r2SCAN+rVV10 shifted to the HSE06 gap run on GdInSe2 (R-3m) finished: calculated absorption onset energy minus bandgap = 0.91 eV, direct absorption onset at α = 10 μm⁻¹ = 2.63 eV, direct contribution to the absorption coefficient at 589 nm = 1.6 per μm, η_max of an ideal 0.5 μm thick solar cell (direct transitions only) = 12.2 %
r2SCAN shifted to the HSE06 gap run on Ag2CuPtO4 (P2/m) finished: calculated absorption onset energy minus bandgap = 0.57 eV, direct absorption onset at α = 10 μm⁻¹ = 2.53 eV, direct contribution to the absorption coefficient at 589 nm = 0.00 per μm, η_max of an ideal 0.5 μm thick solar cell (direct transitions only) = 10.5 %
r2SCAN+U shifted to the HSE06 gap run on Na2BaFeV2O8 (C2/m, no. 12) finished: calculated absorption onset energy minus bandgap = 0.41 eV, direct absorption onset at α = 10 μm⁻¹ = 2.72 eV, direct contribution to the absorption coefficient at 589 nm = 0.00 per μm, η_max of an ideal 0.5 μm thick solar cell (direct transitions only) = 8.7 %
r2SCAN shifted to the HSE06 gap run on SrPuO4 (C2/m, no. 12) finished: calculated absorption onset energy minus bandgap = 0.80 eV, direct absorption onset at α = 10 μm⁻¹ = 2.31 eV, direct contribution to the absorption coefficient at 589 nm = 0.65 per μm, η_max of an ideal 0.5 μm thick solar cell (direct transitions only) = 13.5 %
r2SCAN+rVV10 shifted to the HSE06 gap run on ordered W0.5Mo0.5Se1.5S0.5 (P3m1, no. 156) finished: calculated absorption onset energy minus bandgap = 1.08 eV, direct absorption onset at α = 10 μm⁻¹ = 2.09 eV, direct contribution to the absorption coefficient at 589 nm = 11 per μm, η_max of an ideal 0.5 μm thick solar cell (direct transitions only) = 7.0 %
r2SCAN+rVV10 shifted to the HSE06 gap run on C10H8B2N4F4 (C2/m) finished: calculated absorption onset energy minus bandgap = 0.00 eV, direct absorption onset at α = 10 μm⁻¹ = 2.34 eV, direct contribution to the absorption coefficient at 589 nm = 0.00 per μm, η_max of an ideal 0.5 μm thick solar cell (direct transitions only) = 17.8 %
r2SCAN+rVV10 shifted to the HSE06 gap run on Os2OF8 (C2/m, no. 12) finished: calculated absorption onset energy minus bandgap = 0.19 eV, direct absorption onset at α = 10 μm⁻¹ = 3.41 eV, direct contribution to the absorption coefficient at 589 nm = 0.00 per μm, η_max of an ideal 0.5 μm thick solar cell (direct transitions only) = 2.2 %
r2SCAN shifted to the HSE06 gap run on KCuNpS3 (Cmcm, no. 63) finished: calculated absorption onset energy minus bandgap = 0.12 eV, direct absorption onset at α = 10 μm⁻¹ = 2.32 eV, direct contribution to the absorption coefficient at 589 nm = 1.2 per μm, η_max of an ideal 0.5 μm thick solar cell (direct transitions only) = 19.6 %
r2SCAN shifted to the HSE06 gap run on NpP2ClO8 (C2/m, no. 12) finished: calculated absorption onset energy minus bandgap = 0.08 eV, direct absorption onset at α = 10 μm⁻¹ = 2.19 eV, direct contribution to the absorption coefficient at 589 nm = 3.6 per μm, η_max of an ideal 0.5 μm thick solar cell (direct transitions only) = 21.3 %
r2SCAN shifted to the HSE06 gap run on ordered Hg0.5Zn0.5S (Pmn2_1, no. 31) finished: calculated absorption onset energy minus bandgap = 0.10 eV, direct absorption onset at α = 10 μm⁻¹ = 2.72 eV, direct contribution to the absorption coefficient at 589 nm = 5.8 per μm, η_max of an ideal 0.5 μm thick solar cell (direct transitions only) = 29.0 %
r2SCAN shifted to the HSE06 gap run on Pb4Hf2Sb2O13 (Imm2, no. 44) finished: calculated absorption onset energy minus bandgap = 1.08 eV, direct absorption onset at α = 10 μm⁻¹ = 4.18 eV, direct contribution to the absorption coefficient at 589 nm = 0.00 per μm, η_max of an ideal 0.5 μm thick solar cell (direct transitions only) = 0.9 %
r2SCAN shifted to the HSE06 gap run on CuHgPuO5 (C2/c) finished: calculated absorption onset energy minus bandgap = 0.04 eV, direct absorption onset at α = 10 μm⁻¹ = 2.60 eV, direct contribution to the absorption coefficient at 589 nm = 0.00 per μm, η_max of an ideal 0.5 μm thick solar cell (direct transitions only) = 14.0 %
r2SCAN+rVV10 shifted to the HSE06 gap run on CuGaTeSe (I2_12_12_1, no. 24) finished: calculated absorption onset energy minus bandgap = 0.04 eV, direct absorption onset at α = 10 μm⁻¹ = 2.29 eV, direct contribution to the absorption coefficient at 589 nm = 6.9 per μm, η_max of an ideal 0.5 μm thick solar cell (direct transitions only) = 31.3 %
r2SCAN shifted to the HSE06 gap with spin–orbit coupling run on Na3Bi2ScO6 (C2/m, no. 12) finished: calculated absorption onset energy minus bandgap = 0.66 eV, direct absorption onset at α = 10 μm⁻¹ = 3.21 eV, direct contribution to the absorption coefficient at 589 nm = 0.00 per μm, η_max of an ideal 0.5 μm thick solar cell (direct transitions only) = 4.0 %
r2SCAN+U+rVV10 shifted to the HSE06 gap run on Cs2MnAuBr6 (I4/mmm, no. 139) finished: calculated absorption onset energy minus bandgap = 0.14 eV, direct absorption onset at α = 10 μm⁻¹ = 1.37 eV, direct contribution to the absorption coefficient at 589 nm = 19 per μm, η_max of an ideal 0.5 μm thick solar cell (direct transitions only) = 25.4 %
r2SCAN shifted to the HSE06 gap with spin–orbit coupling run on ordered RaTe0.5Se0.5 (R-3m, no. 166) finished: calculated absorption onset energy minus bandgap = 0.19 eV, direct absorption onset at α = 10 μm⁻¹ = 3.26 eV, direct contribution to the absorption coefficient at 589 nm = 0.00 per μm, η_max of an ideal 0.5 μm thick solar cell (direct transitions only) = 9.4 %
r2SCAN+rVV10 shifted to the HSE06 gap run on ordered Hg0.5Zn0.5Te (Pmn2_1, no. 31) finished: calculated absorption onset energy minus bandgap = 0.12 eV, direct absorption onset at α = 10 μm⁻¹ = 2.17 eV, direct contribution to the absorption coefficient at 589 nm = 8.7 per μm, η_max of an ideal 0.5 μm thick solar cell (direct transitions only) = 27.6 %
r2SCAN shifted to the HSE06 gap run on SrSnIrO6 (P-31c, no. 163) finished: calculated absorption onset energy minus bandgap = 0.19 eV, direct absorption onset at α = 10 μm⁻¹ = 2.33 eV, direct contribution to the absorption coefficient at 589 nm = 2.6 per μm, η_max of an ideal 0.5 μm thick solar cell (direct transitions only) = 19.3 %
r2SCAN+rVV10 shifted to the HSE06 gap run on Li3Sr2PaSe6 (C2/m, no. 12) finished: calculated absorption onset energy minus bandgap = 0.17 eV, direct absorption onset at α = 10 μm⁻¹ = 3.19 eV, direct contribution to the absorption coefficient at 589 nm = 0.00 per μm, η_max of an ideal 0.5 μm thick solar cell (direct transitions only) = 5.3 %
r2SCAN+rVV10 shifted to the HSE06 gap run on RhSe6Cl3 (R-3c, no. 167) finished: calculated absorption onset energy minus bandgap = 0.14 eV, direct absorption onset at α = 10 μm⁻¹ = 2.85 eV, direct contribution to the absorption coefficient at 589 nm = 0.00 per μm, η_max of an ideal 0.5 μm thick solar cell (direct transitions only) = 7.4 %
r2SCAN+rVV10 shifted to the HSE06 gap run on Sr4SnI4 (C2/m, no. 12) finished: calculated absorption onset energy minus bandgap = 0.12 eV, direct absorption onset at α = 10 μm⁻¹ = 1.95 eV, direct contribution to the absorption coefficient at 589 nm = 18 per μm, η_max of an ideal 0.5 μm thick solar cell (direct transitions only) = 19.6 %
r2SCAN+rVV10 shifted to the HSE06 gap run on TlHgPS4 (P2_1/m, no. 11) finished: calculated absorption onset energy minus bandgap = 0.48 eV, direct absorption onset at α = 10 μm⁻¹ = 3.09 eV, direct contribution to the absorption coefficient at 589 nm = 0.00 per μm, η_max of an ideal 0.5 μm thick solar cell (direct transitions only) = 10.3 %
r2SCAN shifted to the HSE06 gap with spin–orbit coupling run on Bi3GaSe6 (Cmc2_1, no. 36) finished: calculated absorption onset energy minus bandgap = 0.12 eV, direct absorption onset at α = 10 μm⁻¹ = 1.33 eV, direct contribution to the absorption coefficient at 589 nm = 50 per μm, η_max of an ideal 0.5 μm thick solar cell (direct transitions only) = 28.9 %
r2SCAN+rVV10 shifted to the HSE06 gap run on AlPSe4 (C2/c) finished: calculated absorption onset energy minus bandgap = 0.39 eV, direct absorption onset at α = 10 μm⁻¹ = 3.41 eV, direct contribution to the absorption coefficient at 589 nm = 0.00 per μm, η_max of an ideal 0.5 μm thick solar cell (direct transitions only) = 9.2 %